At the r2SCAN with semicore states level, an O atom (bonded to 1 In, 1 Ga and 2 Zn at 1.89 to 2.26 Å) in amorphous InGaZnO4 of low density (4.75 g/cm³) (defect-free, quenched sample 2) (remark: such values missed their lab check; a learned potential made the glass) shows a NQCC C_Q for ¹⁷O of -3.15 MHz.